r2SCAN predicts that O on As's site in CuAu-I ordered InGaAs2 (P-4m2) (In and Ga in alternate (001) planes (the real alloy is mostly random), charge +1, atom: Ga with 1 O at 1.94 Å and 3 As at 2.47 to 2.53 Å, 1.9 Å from the defect) has a Bader charge of Ga (ground state) of 0.95 e and a change in the Bader charge of Ga (from the perfect crystal) of 0.27 e. ωB97M-V/SMD//B3LYP-D4 with no outer waters predicts that the water-solvated anion C₇H₄NO₄⁻ (singlet, protonated at ring N; ligand, in any protonation state: dipicolinate) has an intrinsic atomic orbital charge on the most negative donor atom of -0.73 e and an intrinsic atomic orbital charge on the most positive H of 0.373 e.